Calculated properties

DD-RSH-CAM predicts that Ce on Hf's site in HfO2 [Pca21] has a nearest-neighbour distance dNN of Ce (neighbour: O), charge 0 of 2.10 angstrom, an off-center distance of the Ce dopant, charge state 0 of 0.10 angstrom, a nearest-neighbour distance dNN of Ce (neighbour: O), charge -1 of 2.19 angstrom and an off-center distance of the Ce dopant, charge state -1 of 0.13 angstrom.